Q: What does HSE06 hybrid DFT give for MgCuAl (Imma) (at 15 GPa)?
A: The volume is 13.9 Å^3/atom.

Task: estimate the r2SCAN meta-GGA result for La2Pt4ZnAg3 (C222, No. 21).
Answer: volume 20.5 Å^3/atom

Task: estimate the DFT (PBEsol) result for Mg3MoP4 (Pmn21).
Answer: CBM effective mass 1.02 m0

Q: What does r2SCAN meta-GGA give for KBiSe2 (R3m, No. 160) (under 3 GPa pressure)?
A: The static relative permittivity is 28.9.

Q: What does MACE-MPA-0 (machine-learned potential) give for Ga2SbS4 (I4/m) (+0.8% biaxial strain in the (001) plane)?
A: The energy difference ΔE with respect to the unstrained lattice is 0.295 meV/atom and the ⟨σ_∥⟩ (tension positive) is 0.223 GPa.

Task: estimate the PET-MAD-S 1.6 (machine-learned potential) result for L12 TaCo3 (Pm-3m, No. 221) (remark: without LO-TO splitting).
Answer: top zone-centre optical mode 262 1/cm

Q: What does HISS+SOC give for MgZr3N (Pm-3m, No. 221)?
A: The density of electronic states g(E) within roughly 0.2 eV on either side of the Fermi level is 0.415 states/eV per atom.

Task: estimate the PET-OMat-S (machine-learned potential) result for Zr2Co2BiSb (P-4m2, No. 115) (2/2 superlattice).
Answer: mean phonon thermal conductivity κ_ph at a temperature of 300 K 11.82 W/m·K, in-plane (⊥ c) lattice thermal conductivity at 300 K 13.88 W/m·K, lattice thermal conductivity in the c direction at 300 K 7.683 W/m·K and direction-averaged lattice contribution to the thermal conductivity at 300 K with every element isotopically pure 12.10 W/m·K

Q: What does DFT (PBEsol) give for Ba2Sb (I4/mmm, No. 139) (-0.5% strain applied along the [110] axis)?
A: The volume is 40.8 Å^3/atom.

Q: What does SOGGA give for SrSi2-type BaSi2 ((001) in-plane biaxial strain of +1.2%)?
A: The energy difference ΔE with respect to the unstrained lattice is 1.944 meV/atom and the ⟨σ_∥⟩ (tension positive) is 1.105 GPa.

Task: estimate the r2SCAN meta-GGA result for Cs4Mg2Cd2AsP3 (Fmm2, No. 42).
Answer: CBM effective mass 0.27 m0

Q: What does PET-OMat-S (machine-learned potential) give for BaSr2Mn2O8 (R3m, No. 160)?
A: The Γ-point frequency of the computational cell's topmost phonon branch is 854.1 1/cm.

Q: What does HSE06 hybrid DFT give for Sc2Te (P63/mmc) (remark: doubtful: it includes the strain energy of another functional's geometry)?
A: The E_f is -0.74 eV per atom.

Task: estimate the PET-MAD-S 1.6 (machine-learned potential) result for ordered Hg0.5Zn0.5S (Pna21, No. 33) ((001) plane strained biaxially by +2%, remaining dimensions unchanged).
Answer: energy difference ΔE with respect to the unstrained lattice 7.896 meV/atom and ⟨σ_∥⟩ (tension positive) 2.691 GPa

Q: What does DFT (PBEsol) give for Zr4RuCu (Cmmm, No. 65)?
A: The density of electronic states g(E) within roughly 0.2 eV on either side of the Fermi level is 0.633 states/eV per atom, the G_Hill is 54.38 GPa, the Hill-averaged Young's modulus is 144.0 GPa, the Poisson's ratio ν_H in the Hill approximation is 0.324, the polycrystalline longitudinal elastic wave velocity v_l is 5.147 km/s and the transverse elastic wave velocity in the polycrystal is 2.627 km/s.

Q: What does PET-OMat-S (machine-learned potential) give for SrMg6Al2 (P4/mmm, No. 123) (remark: without LO-TO splitting)?
A: The top zone-centre optical mode is 310 1/cm.